Simulation summary

We ran SevenNet-0 (machine-learned potential) on barium silver iridium fluoride (BaAg2IrF8) (P2/m) (+3% isotropic strain within the (100) plane) and found that its energy relative to the unstrained structure is 4.467 meV atom⁻¹ and its mean in-plane stress (negative in compression) is 1.246 GPa.

When Li2CdSiTe4 (I-42m) (uniaxial [001] strain of -2.25%, laterally clamped) is calculated with PET-OMat-S (machine-learned potential), the energy relative to the unstrained structure is 1.905 meV atom⁻¹ and the uniaxial stress (tension positive) is -0.875 GPa.

We ran SevenNet-0 (machine-learned potential) on Ti5C2N3 (Immm) (-3% isotropic strain within the (001) plane) and found that its energy relative to the unstrained structure is 30.41 meV atom⁻¹ and its mean in-plane stress (negative in compression) is -17.01 GPa.

We ran r²SCAN+D3(BJ)-ATM on TaAs (I41md) (+2% uniaxial strain along [100], other dimensions held) and found that its energy relative to the unstrained structure is 6.144 meV atom⁻¹ and its uniaxial stress (tension positive) is 5.643 GPa.

When Pb5CdSe3Te3 (P3m1) (-4.5% equibiaxial strain in (11-20), other strain components zero) is calculated with PET-MAD-S 1.6 (machine-learned potential), the energy relative to the unstrained structure is 44.23 meV atom⁻¹ and the mean in-plane stress (negative in compression) is -5.689 GPa.

We ran MACE-MPA-0+D3(BJ) (machine-learned potential) on ZnHgSSe (P3m1) (-4.5% biaxial strain in the (10-10) plane, other dimensions held) and found that its energy relative to the unstrained structure is 49.43 meV atom⁻¹ and its mean in-plane stress (negative in compression) is -7.874 GPa.

When lithium lutetium niobium oxide (LiLu2NbO6) (P21/c) (-0.8% isotropic strain within the (010) plane) is calculated with DFT-PBEsol, the energy relative to the unstrained structure is 0.733 meV atom⁻¹ and the mean in-plane stress (negative in compression) is -1.308 GPa.

When TiZr3SSe7 (P3m1) (+1.2% isotropic strain within the (0001) plane) is calculated with r²SCAN+D3(BJ), the energy relative to the unstrained structure is 3.043 meV atom⁻¹ and the mean in-plane stress (negative in compression) is 1.645 GPa.

We ran DFT-PBEsol on rhombohedral BaBiO3 (R-3) (uniaxial [0001] strain of -2%) and found that its energy relative to the unstrained structure is 2.722 meV atom⁻¹ and its uniaxial stress (tension positive) is -2.547 GPa.

We ran PET-OMAD-S (machine-learned potential) on magnesium zinc oxide (MgZn5O6) (C222) (-1.6% isotropic strain within the (010) plane) and found that its energy relative to the unstrained structure is 2.036 meV atom⁻¹ and its mean in-plane stress (negative in compression) is -1.726 GPa.

When titanium vanadium nitride (TiVN2) (R-3m) (uniaxial [11-20] strain of -2.4%) is calculated with GFN1-xTB (tight binding), the energy relative to the unstrained structure is 3.252 meV atom⁻¹ and the uniaxial stress (tension positive) is -6.145 GPa.

We ran PET-OMat-S (machine-learned potential) on intermetallic LiMgCu12Al2 (Imm2) (+0.8% isotropic strain within the (010) plane) and found that its energy relative to the unstrained structure is 1.051 meV atom⁻¹ and its mean in-plane stress (negative in compression) is 1.684 GPa.